Computed values

r²SCAN predicts that VCoSi [Pnma, orthorhombic] has a mass per unit volume of 6.41 g/cm^3 and a cohesive energy of 5.24 eV/atom.
MS2 gives Ca₃LaSn₄ [Pmm2, orthorhombic] an E_f of -0.68 eV/atom.
r²SCAN predicts that Li₃Ho₄F₁₅ [Pmma, orthorhombic] (remark: 4f moments left out) has a magnetization M of 0.00 μB per atom.
r2SCAN+rVV10 predicts that CsIn2Sb2 [I4/mmm] has an E_f of -0.40 eV/atom.
r2SCAN+rVV10 gives LiBi3Te2 [R-3m] a bulk modulus K of 33 GPa.
r2SCANh predicts that MgZnIn₄Ge₂N₈ [Pm, monoclinic] has a V/N of 13.4 Å³/atom.
Boltzmann equation in PET-OMat, on a structure that the potential relaxed and DFT didn't predicts that YbBe₂P₂ [P3̄m1, trigonal] (temperature: 300, grain: 50) has a relative weight of the Wigner coherence term in κ_lat at 300 K (BTE with an ML interatomic potential) of 0.60 %, a Γ_4ph/Γ_total of heat-carrying modes (300 K, BTE, ML potential) of 17.8 %, a MFP below which phonons contribute 50% of κ_lat at 300 K (ML potential, BTE) of 362.4 nm, a lattice thermal conductivity κa at 300 K (Boltzmann transport, ML potential) of 36.20 W/(m·K), a lattice contribution to the thermal conductivity along b at 300 K (Boltzmann transport, ML interatomic potential) of 36.20 W/(m·K) and a c-axis lattice thermal conductivity at 300 K from the Boltzmann transport equation with a machine-learned potential of 17.28 W/(m·K).
r²SCAN gives a LuZrCdTl₅(1 1 2) slab [P4/mmm, tetragonal] a surface formation energy of 0.60 J/m^2.
r²SCAN gives Ga₄Al₅BiSb₆As₂ [P1, triclinic] a V/N of 27.9 Å³/atom.
anisotropic Eliashberg theory in r2SCAN predicts that TbAl2Ge2 [P-3m1] has an anisotropic Eliashberg Tc (r2SCAN) of 0.0 K.
r²SCAN gives Mg₂ZnO₃ [P3̄m1, trigonal] a mass per unit volume of 4.75 g/cm^3, a decomposition energy (negative if stable) of 34 meV/atom and a cohesive energy of 4.73 eV/atom.
r²SCAN predicts that Sc₁₈C₂O₆N₉H [Pmmm, orthorhombic] has a mass per unit volume of 4.27 g/cm^3, a decomposition energy (negative if stable) of 35 meV/atom, a cohesive energy of 6.51 eV/atom and an electronic DOS g(EF) of 0.25 per eV per atom.
r2SCAN+rVV10 predicts that Li₃Mg₂CdBi₃ [Imm2, orthorhombic] has a G of 24 GPa and an E-modulus of 58 GPa.
r2SCAN+rVV10 predicts that Mg4Se3S [P63/mmc] has an E_f of -1.46 eV/atom.
HSE06 predicts that delafossite copper indium oxide [R3̄m, rhombohedral] has a calculated minimum direct band gap of 2.64 eV and a calculated band gap in the presence of spin-orbit coupling of 1.68 eV.
r2SCAN, quasi-harmonic to first order predicts that Ta3V2WC [Fd-3m] has an αV/3 at 300 K (r2SCAN) of 5.2 10⁻⁶/K, an average linear thermal expansion coefficient from 300 to 1000 K calculated with r2SCAN of 5.8 10⁻⁶/K, an average Grüneisen parameter at 300 K (r2SCAN) of 1.50 and a constant-volume thermal pressure coefficient at 300 K from the r2SCAN functional of 3.80 MPa/K.